With DFT (r2SCAN), we obtain for AlZnAu in Fddd, orthorhombic a states at the Fermi level of 0.31 per eV per atom.

Calculations on Sc4Co2CuGa in R-3m with DFT (r2SCAN) yield a states at the Fermi level of 0.45 per eV per atom.